- bare Al(111) slab, surface Al atom (bonded to 9 Al, and to C of the adsorbate; 0.1 Å above the adsorbate-free surface's top heavy atom) beside intact adsorbed CO, adsorption density 0.91 nm⁻²: r2SCAN+rVV10 shortest Al-Al bond distance 2.83 angstrom, maximum Al–Al bond length 2.89 angstrom, Al(surface)-C(adsorbate) bond distance 2.01 angstrom